Calculated properties

We ran r²SCAN on HSE06 geometries on strontium substituting for hafnium in monoclinic HfO2 [P2_1/c, monoclinic] (charge -1, spin 1/2, about C1 symmetry, nucleus: O with 1 O at 2.09 Å and 4 Hf at 2.18 to 2.43 Å, 2.09 Å from the atom with the most spin) (remark: this charge is never the stable one; in a test radical the isotropic part was over 25% off the all-electron value) and found that its isotropic ¹⁷O hyperfine coupling a is -97.9 MHz and its axial ¹⁷O hyperfine coupling b (A∥ = a + 2b) is -65.2 MHz.

We ran PBEsol on HSE06 geometries on lithium substituting for aluminum in alpha-Al2O3 (charge -1, spin 1/2, about C1 symmetry, nucleus: O with 3 Al at 1.87 to 2.01 Å, with the most spin) and found that its isotropic ¹⁷O hyperfine coupling a is -24.8 MHz, its axial ¹⁷O hyperfine coupling b (A∥ = a + 2b) is -83.2 MHz, its quadrupole coupling eQVzz/h of ¹⁷O is -7.77 MHz and its net spin on the atom (in its Voronoi cell) is 0.536 electrons.

When niobium substituting for zirconium in m-ZrO2 (charge -1, spin 1, about C1 symmetry, nucleus: O with 3 Zr at 2.14 to 2.22 Å and 1 Nb at 2.27 Å, 2.27 Å from the atom with the most spin) is calculated with r²SCAN on HSE06 geometries (remark: in a test radical the isotropic part was over 25% off the all-electron value), the isotropic ¹⁷O hyperfine coupling a is -0.88 MHz and the axial ¹⁷O hyperfine coupling b (A∥ = a + 2b) is 0.85 MHz.

When the vacancy–yttrium complex (V_O–Y_Zr) in ordered Hf0.5Zr0.5O2 [Pc, monoclinic] (polar orthorhombic phase, Hf and Zr in alternate (001) planes, charge 0, spin 1/2, on the O site with 1 Hf and 2 Zr at a mean 2.11 Å, about C1 symmetry, nucleus: O with 2 Zr at 2.06 to 2.28 Å and 2 Hf at 2.13 to 2.25 Å, 5.48 Å from the atom with the most spin) is calculated with r²SCAN on HSE06 geometries (remark: in a test radical the isotropic part was over 25% off the all-electron value), the isotropic ¹⁷O hyperfine coupling a is -10.2 MHz and the axial ¹⁷O hyperfine coupling b (A∥ = a + 2b) is -1.79 MHz.

We ran PBEsol on HSE06 geometries on the lithium–indium complex (Li_Ga–In_Ga) in beta-Ga2O3 (charge -1, spin 1/2, on the Ga site with 4 O at a mean 1.84 Å and the Ga site with 6 O at a mean 2.00 Å, about C1 symmetry, nucleus: O with 3 Ga at 1.85 to 1.95 Å, 2.76 Å from the atom with the most spin) and found that its isotropic ¹⁷O hyperfine coupling a is 0.96 MHz, its axial ¹⁷O hyperfine coupling b (A∥ = a + 2b) is -2.36 MHz, its quadrupole coupling eQVzz/h of ¹⁷O is 7.03 MHz and its net spin on the atom (in its Voronoi cell) is 0.012 electrons.

When the oxygen–zirconium complex (O_i–Zr_La) in A-type La2O3 (charge +2, spin 1/2, about C1 symmetry, nucleus: O with 1 O at 1.33 Å and 4 La at 2.60 to 2.82 Å, 1.33 Å from the atom with the most spin) is calculated with DD-PBE0 on HSE06 geometries, the isotropic ¹⁷O hyperfine coupling a is -29.3 MHz, the axial ¹⁷O hyperfine coupling b (A∥ = a + 2b) is -61.0 MHz, the quadrupole coupling eQVzz/h of ¹⁷O is -15.4 MHz and the net spin on the atom (in its Voronoi cell) is 0.336 electrons.